Simulation summary

Sn3GeO8 [Immm], -2.4% biaxial strain in the (001) plane
functional: r²SCAN
median optical excitation energy: 10.60 eV
mean in-plane stress σ_∥ (positive = tensile): -16.37 GPa

Zn3CrO6 [R3, #146]
functional: r²SCAN
median optical excitation energy: 2.499 eV

H4GeNBr3 [R3, #146], in the unit cell of H4GeNCl3
functional: HSE06+D3
median optical excitation energy: 6.929 eV

GdGaO3 [Pm-3m, #221]
functional: TPSSh
remark: doubtful: the result may have an error that comes from the set-up or the analysis
median optical excitation energy: 10.32 eV

Hg4Se3S [Cc]
functional: LDA
median optical excitation energy: 3.572 eV

SnCd3S4 [Pm]
functional: TM
median optical excitation energy: 4.540 eV

CH6N3O4Re [P-1, #2]
functional: r2SCAN-L
median optical excitation energy: 7.742 eV

ZnO2 [Pa-3], +3% uniaxial strain along [110]
functional: BLYP
median optical excitation energy: 8.978 eV

AuBSe2 [I-42d, #122]
functional: MVS
median optical excitation energy: 5.158 eV

alpha-quartz SiO2 [P3221], +3.6% shear strain between [11-20] and [0001]
functional: PBEsol
median optical excitation energy: 12.79 eV
E(ε) − E(0): 2.743 meV atom⁻¹
shearing stress: 1.874 GPa

SrTaNO2 [Pmc2_1, #26]
functional: TASK
median optical excitation energy: 7.566 eV

RhBiSe [P213], at 1.5 GPa
functional: PBEsol
median optical excitation energy: 1.812 eV

HgSnSeTe [P63mc], at 4.5 GPa
functional: TASK
median optical excitation energy: 3.566 eV

HfTiFe3As2 [R3m, #160]
functional: revTPSS
median optical excitation energy: 2.387 eV

AgAlTiSe4 [I-4, #82]
functional: PBEsol
median optical excitation energy: 3.204 eV

W2MoS2Se2Te2 [P3m1, #156], (0001) biaxial strain, ε = -1.5%
functional: rev-vdW-DF2
median optical excitation energy: 3.410 eV
E(ε) − E(0): 6.974 meV atom⁻¹
mean in-plane stress σ_∥ (positive = tensile): -3.405 GPa

K2CuAgHf2Se6 [Amm2, #38], in the unit cell of K2CuAgHf2S6
functional: PBEsol
median optical excitation energy: 3.567 eV

Cs2TlRhF6 [Fm-3m, #225]
functional: PBEsol
median optical excitation energy: 7.200 eV

NaLiRaSnS4 [I-4, #82], in the unit cell of NaLiRaSnSe4
functional: PBEsol
median optical excitation energy: 5.570 eV

ZnGeP2 [Fdd2]
functional: r2SCAN+rVV10
median optical excitation energy: 4.444 eV

MoTe2 [P-6m2], at 2 GPa
functional: rev-vdW-DF2
median optical excitation energy: 2.966 eV

AgAlGeS4 [C2, #5]
functional: HSE06
median optical excitation energy: 7.212 eV

TlI-type SnS, uniaxial strain ∥ [010]: +0.8%
functional: rev-vdW-DF2
median optical excitation energy: 2.493 eV
E(ε) − E(0): 0.204 meV atom⁻¹
axial stress under uniaxial loading (tensile positive): 0.407 GPa

Ca5Bi2O2 [P4/mmm, #123]
functional: MS2
median optical excitation energy: 3.611 eV